Calculated properties

- Ti2Cu3Al in P63/mmc: PBEsol+DMFT largest lasting moment of a d shell in the paramagnet 0.711 μB, largest instantaneous moment of a d shell 1.761 μB
- TiVO4 in Imm2: PBEsol+DMFT largest lasting moment of a d shell in the paramagnet 0.898 μB, largest instantaneous moment of a d shell 1.550 μB
- MnPSe4 in C2/m, As substituting for Se (next to 1 Mn and 2 P), 1 in 24: PBEsol+DMFT largest lasting moment of a d shell in the paramagnet 2.919 μB, largest instantaneous moment of a d shell 3.209 μB
- perovskite YTiO3 in Pnma, Ge dopant on an O site (4-fold site), 1 out of 24: PBEsol+DMFT largest lasting moment of a d shell in the paramagnet 0.900 μB, largest instantaneous moment of a d shell 1.365 μB
- IrCo8 in I4/mmm: PBEsol+DMFT largest lasting moment of a d shell in the paramagnet 0.610 μB, largest instantaneous moment of a d shell 1.589 μB, mass enhancement of the quasiparticles 1.941
- cubic perovskite BaNbO3: PBEsol+DMFT largest lasting moment of a d shell in the paramagnet 0.194 μB, largest instantaneous moment of a d shell 1.485 μB
- Co2Pt in Pnma, (100) surface, 7.7 Å film: PBEsol+DMFT largest lasting moment of a d shell in the paramagnet 1.593 μB, largest instantaneous moment of a d shell 1.907 μB, mass enhancement of the quasiparticles 3.578
- ScNi7 in P-6m2: PBEsol+DMFT largest lasting moment of a d shell in the paramagnet 0.228 μB, largest instantaneous moment of a d shell 1.039 μB
- Mo3VS5Se3 in P3m1: PBEsol+DMFT largest lasting moment of a d shell in the paramagnet 0.517 μB, largest instantaneous moment of a d shell 1.845 μB
- W4MoO12 in I4/mmm: PBEsol+DMFT largest lasting moment of a d shell in the paramagnet 1.423 μB, largest instantaneous moment of a d shell 1.885 μB
- TiS2I2 in C2/m, 2D form, 1L: PBEsol+DMFT largest lasting moment of a d shell in the paramagnet 0.039 μB, largest instantaneous moment of a d shell 1.452 μB
- TiVN in P21/c: PBEsol+DMFT largest lasting moment of a d shell in the paramagnet 0.131 μB, largest instantaneous moment of a d shell 1.849 μB, mass enhancement of the quasiparticles 1.248
- Cu2CrGaO4 in C2/m, Mg dopant on a Cu site, 1 out of 8: PBEsol+DMFT largest lasting moment of a d shell in the paramagnet 2.922 μB, largest instantaneous moment of a d shell 3.059 μB
- β-molybdenum diboride in R-3m, Ag dopant on a Mo site, 1 out of 8: PBEsol+DMFT largest lasting moment of a d shell in the paramagnet 0.116 μB, largest instantaneous moment of a d shell 1.731 μB
- Mo2V2S7Se in P3m1: PBEsol+DMFT largest lasting moment of a d shell in the paramagnet 0.495 μB, largest instantaneous moment of a d shell 1.832 μB
- WMoS4 in Cmm2, sheet, 4 layers: PBEsol+DMFT largest lasting moment of a d shell in the paramagnet 0.028 μB, largest instantaneous moment of a d shell 1.720 μB
- MgCo in Fd-3m, neutral Co vacancy defect (site 1 of 2), 24-atom supercell: PBEsol+DMFT largest lasting moment of a d shell in the paramagnet 0.797 μB, largest instantaneous moment of a d shell 1.522 μB
- ordered Hf0.5Ti1.5Mn in P4/mmm: PBEsol+DMFT largest lasting moment of a d shell in the paramagnet 0.320 μB, largest instantaneous moment of a d shell 1.880 μB, mass enhancement of the quasiparticles 1.238
- Zr2TiCo6P6 in Fmmm: PBEsol+DMFT largest lasting moment of a d shell in the paramagnet 0.270 μB, largest instantaneous moment of a d shell 1.645 μB, mass enhancement of the quasiparticles 1.470
- TlPdF3 in Pm-3m, Hg dopant on a Tl site, 1 out of 8: PBEsol+DMFT largest lasting moment of a d shell in the paramagnet 1.813 μB, largest instantaneous moment of a d shell 1.861 μB
- Fe9CoPt2 in P4/mmm, Al substituting for Fe (site 1 of 4), 1 in 18: PBEsol+DMFT largest lasting moment of a d shell in the paramagnet 2.361 μB, largest instantaneous moment of a d shell 2.656 μB
- Ta3NbN5 in Cm: PBEsol+DMFT largest lasting moment of a d shell in the paramagnet 0.041 μB, largest instantaneous moment of a d shell 1.562 μB, mass enhancement of the quasiparticles 1.024
- CoPt2Cu4 in Immm, (100) surface, 4.0 Å film: PBEsol+DMFT largest lasting moment of a d shell in the paramagnet 1.795 μB, largest instantaneous moment of a d shell 1.941 μB
- Co2PtNi2Al5 in P4/mmm: PBEsol+DMFT largest lasting moment of a d shell in the paramagnet 0.156 μB, largest instantaneous moment of a d shell 1.321 μB, mass enhancement of the quasiparticles 1.236